{"compound": "second transition state in the aqueous cleavage of the W-N bond of WO2(OH)-NHWO2OH (a cluster model of the oxidised surface of a nitride of W) by F⁻", "system": "3 further explicit waters, etchant at 1 mol/L, a path on which the metal first binds the new group; at this point: W-N breaks", "method": "ωB97M-V/SMD//B3LYP-D4", "intrinsic atomic orbital charge on the central W [e]": 2.12, "intrinsic atomic orbital charge on the leaving N [e]": -0.95}